First-principles data

Q: What does DFT (r2SCAN) give for InBAs2 in #156 (on the lattice of InBP2)?
A: The D(E) averaged from about 0.2 eV below to about 0.2 eV above EF is 0.163 states/eV per atom.

Q: What does DFT (PBEsol) give for TiBi in #194 (started as P63/mmc)?
A: The D(E) averaged from about 0.2 eV below to about 0.2 eV above EF is 0.833 states/eV per atom and the energy relative to the CsCl-type phase is -80.19 meV per atom.

Task: estimate the HSE12s result for TiRh3 in #221 (+3.6% biaxial strain in the (110) plane) (remark: doubtful: the k-mesh, or the interpolation on it, may be too coarse).
Answer: D(E) averaged from about 0.2 eV below to about 0.2 eV above EF 0.595 states/eV per atom

Q: What does hybrid DFT (HSE06) give for Pd4AuNiSn4 in #6 (remark: doubtful)?
A: The D(E) averaged from about 0.2 eV below to about 0.2 eV above EF is 0.335 states/eV per atom.

Task: estimate the r2SCAN+SOC result for Mg3Cu4Al in #139.
Answer: D(E) averaged from about 0.2 eV below to about 0.2 eV above EF 0.228 states/eV per atom

Task: estimate the DFT (r2SCAN) result for TaCu2Al in P4/mmm (remark: doubtful).
Answer: D(E) averaged from about 0.2 eV below to about 0.2 eV above EF 0.440 states/eV per atom

Task: estimate the MS2 result for Ti6AgAu in #200.
Answer: D(E) averaged from about 0.2 eV below to about 0.2 eV above EF 1.039 states/eV per atom

Q: What does TM give for Ta4Pd in Fmmm?
A: The D(E) averaged from about 0.2 eV below to about 0.2 eV above EF is 1.044 states/eV per atom.

Task: estimate the SCAN result for Ti4RuAu in #123.
Answer: D(E) averaged from about 0.2 eV below to about 0.2 eV above EF 0.614 states/eV per atom

Q: What does DFT (r2SCAN) give for Sc3IrCu2Al3 in #189?
A: The D(E) averaged from about 0.2 eV below to about 0.2 eV above EF is 0.799 states/eV per atom.

Q: What does DFT (r2SCAN) give for BaZnGa2Ge in #119?
A: The D(E) averaged from about 0.2 eV below to about 0.2 eV above EF is 0.273 states/eV per atom.

Q: What does DFT (LDA) give for Ti2GaC MAX phase in P63/mmc (-1.2% uniaxial strain along [0001])?
A: The D(E) averaged from about 0.2 eV below to about 0.2 eV above EF is 0.356 states/eV per atom.

Q: What does vdW-DF-cx give for NbZnI4 in #12 (on the lattice of NbCdI4)?
A: The D(E) averaged from about 0.2 eV below to about 0.2 eV above EF is 0.729 states/eV per atom.

Q: What does DFT (r2SCAN) give for BaRu2SiP in I4mm?
A: The D(E) averaged from about 0.2 eV below to about 0.2 eV above EF is 0.409 states/eV per atom.

Task: estimate the hybrid DFT (HSE06) result for CaIrO3 in #182 (+0.5% biaxial strain in the (0001) plane).
Answer: D(E) averaged from about 0.2 eV below to about 0.2 eV above EF 0.385 states/eV per atom, total energy per atom referenced to zero strain 0.432 meV per atom and avg. in-plane stress (+ = tension) 0.999 GPa

Q: What does DFT (LDA) give for Ag2PdO2 in #71?
A: The D(E) averaged from about 0.2 eV below to about 0.2 eV above EF is 0.188 states/eV per atom.